DFT results

reaction Rh(acac)(CO)2* → Rh(CH3C(O)CHC(CH2)O)(CO)2* + H* on Rh(111) precovered with 11.4 Al per nm², 1.57 nm² cell, acac: acetylacetonate by harmonic transition-state theory on optB88-vdW//rev-vdW-DF2 (remark: the same calculation in rev-vdW-DF2 missed its lab check on clean surfaces' barriers; the surface itself rearranges; a bond is so stretched that an adsorbate may be little more than its pieces; it may split as it lands; the layer has a lower arrangement that the search missed; the search may have missed a lower arrangement of the layer; may be too fast, as any rise to the separated fragments isn't counted; further bonds break past the saddle) => log₁₀ of the forward rate constant kf (s⁻¹) at 200 °C 0.8, log₁₀ of the forward rate constant kf (s⁻¹) at 300 °C 3.0, log₁₀ of the forward rate constant kf (s⁻¹) at 400 °C 4.5
SiH2I2* → SiH2I* + I* on Si-terminated tetragonal WSi2(112) with 14.5 preadsorbed Si atoms/nm², supercell area of 1.24 nm² by harmonic transition-state theory on rev-vdW-DF2 (remark: this method missed its lab check on clean surfaces' barriers; an adsorbed state may be short-lived; the barrier may be far too high, as the path may not begin at the reactant's lowest pose; the search may have missed a lower arrangement of the layer) => common logarithm of the rate constant of the back reaction in s⁻¹ per site, at 300 °C and unit coverages -1.8
ZrC (Fm-3m), Os migration by the interstitial mechanism by r²SCAN => osmium Bader net charge in the minimum-energy state 0.14 e, magnetic moment of Os in the lowest-energy state 0 μ_B, ΔV_rel (ground state) 25.9 Å^3, shortest Os-C distance in the lowest-energy state 1.95 Å, shortest Os-Zr distance in the lowest-energy state 2.24 Å
freestanding (101)-oriented ZrO2 thin film 8 cation layers thick, cut from the ferroelectric orthorhombic Pca2_1 phase, top and bottom surfaces each with 3 NH replacing oxygen per 37 Å² cell, polar direction c by r2SCAN+rVV10 (remark: the same calculation in HSE06 missed its lab check; it may have no barrier to the lower form; sensitive to the arrangement of H; only metastable; the k-mesh can miss a band edge) => bulk-based ionization potential (IP) of the positive polar face 5.10 eV, depth of the bulk valence band maximum below the vacuum level of the negative polar face 6.64 eV
Ni2Al3 (P-3m1), K diffusion by exchange with a vacancy, on the Ni sublattice, in a pair with one Ni vacancy by optB86b-vdW on r2SCAN geometries (remark: not checked against measurements; an upper bound; activation energies built on it missed their lab check) => migration barrier within the (001) plane 3.06 eV, upper-bound activation energy for migration in three dimensions 3.72 eV, highest saddle-point energy for solute jumps, relative to the most stable solute–vacancy pair 2.55 eV
LiNbO3-type LiTaO3, vanadium-on-Ta substitution by r2SCAN with HSE06 band edges (remark: the carriers may be the host's own; a charge may not be stable; this method missed its lab check) => maximum stable charge state 4 e
the reaction SiH2Cl2* → SiH2Cl* + Cl* on Co/Si-terminated CoSi(100) precovered with 1.9 (EtCp) per nm², 1.56 nm² cell by rev-vdW-DF2 (remark: this method missed its lab check on clean surfaces' barriers; it may split as it lands; the barrier may be too high, as the path starts above the reactants' lowest state) => intrinsic activation energy of the surface step, from the adsorbed reactant 0.68 eV
Zn at the Σ13 (431)[-111] STGB in fcc Cu, one impurity atom per 0.98 nm² by RPBE (remark: only its sign in r2SCAN was checked against measurements) => solute-induced change in the work of separation per solute atom in the Rice-Wang model, lowest-energy site on either fracture surface (negative = embrittling) -0.13 eV
the reaction Al(CH3)3* → Al(CH3)2* + CH3* on Al-terminated RuAl(100) precovered with 1.9 tmm per nm², 1.07 nm² cell, tmm: trimethylenemethane by harmonic transition-state theory on optB88-vdW//rev-vdW-DF2 (remark: the same calculation in rev-vdW-DF2 missed its lab check on clean surfaces' barriers) => common logarithm of the rate constant of the back reaction in s⁻¹ per site, at 300 °C and unit coverages 5.1
aqueous wet-etch step in which water breaks the Si-Br bond of the post-halogen-etch silicon model cluster Si(SiH3)3-Br, +2 explicit H2O, pure H2O, associative by PBE0-D3(BJ)/SMD//B3LYP-D4 (remark: this method missed its lab check; rough, as its top isn't a saddle) => Gibbs free energy barrier at 25 °C (largest rise from the reactants or any preceding minimum) 26.9 kJ mol⁻¹, lg(k/s⁻¹) per bond from Eyring theory in pure H2O at 25 °C 8.1
interstitial F atom beneath the Ru(10-11) surface, F coverage of 1.5 atoms/nm², most favorable site 2.15 to 4.3 Å beneath the surface by BEEF-vdW on rescaled rev-vdW-DF2 geometries (remark: the same calculation in rev-vdW-DF2 missed its lab check on pure metals; metastable, as a structure with a displaced host atom lies lower) => solution energy E_sol of F relative to HF(g) − ½ H2(g) (E_sol < 0 exothermic) 5.64 eV, relative energy (on-surface fluorine taken as zero) 6.17 eV
SiGe oxide etching by OH⁻(aq) (cluster Ge(OH)3-OSiH3, Ge-O bond broken), 6 additional explicit water molecules, 1 M etchant, associative mechanism by LC-ωPBE-D3(BJ)/SMD//B3LYP-D4 (remark: this method missed its lab check) => Gibbs free energy of the reactant complex relative to the separated reactants at 25 °C -13.4 kJ mol⁻¹, free energy of the Ge–O bond-forming transition state TS1 relative to the isolated reactants at 25 °C 18.1 kJ mol⁻¹, Gibbs free energy of the first intermediate (adduct) relative to the separated reactants at 25 °C 14.8 kJ mol⁻¹, G(INT2, adduct) − G(separated reactants) at 25 °C -20.9 kJ mol⁻¹, free energy of the third transition state (Ge-O bond breaking) with respect to the isolated reactants at 25 °C 9.7 kJ mol⁻¹, Gibbs free energy of the product complex relative to the separated reactants at 25 °C -13.3 kJ mol⁻¹
one Si atom on free-standing graphene with a four-atom hole (one C and its three neighbours), in its as-landed position by r2SCAN+rVV10 (remark: bonds of the sheet break open; the spin state depends on the k-mesh) => net spin magnetic moment μs 1.98 μ_B
SiCl4* → SiCl3* + Cl* on NbSi2(10-12), Si-terminated, 6.5 CH3 nm⁻² precoverage, supercell area of 1.53 nm² by harmonic transition-state theory on r2SCAN+rVV10//rev-vdW-DF2 (remark: the same calculation in rev-vdW-DF2 missed its lab check on clean surfaces' barriers; the surface itself rearranges; the barrier may be too high, as the path starts above the reactants' lowest state; may include a further rebuilding of the surface; the barrier may be too low, as DFT didn't follow the whole path; may be too fast, as any rise to the separated fragments isn't counted) => log₁₀ of the forward rate constant kf (s⁻¹) at 200 °C -4.4, log₁₀ of the forward rate constant kf (s⁻¹) at 300 °C -1.2, log₁₀ of the forward rate constant kf (s⁻¹) at 400 °C 0.9
Ta(CH3)3Cl2* → Ta(CH3)3Cl* + Cl* on Al-terminated Al3Ta(110) with 17.2 Al/nm² preadsorbed, supercell area of 1.4 nm² by RPBE//rev-vdW-DF2 (remark: it binds differently on the clean surface) => TS energy shift, covered minus clean surface, gas-referenced 0.18 eV
first-order saddle point in the aqueous H3O⁺ acid hydrolysis of the Sn-O bond of the Sn(OH)3-OSn(OH)3 cluster modelling SnO2, 4 further explicit waters, etchant at 1 mol/L, hydrolysis; at this point: Sn-O breaks and 2 H transfers by ωB97M-V/SMD//B3LYP-D4 => Sn-O Wiberg bond order (bond to the leaving group) 0.18, net atomic charge of the tin centre from intrinsic atomic orbitals 1.97 e, IAO atomic charge on the departing O atom -0.74 e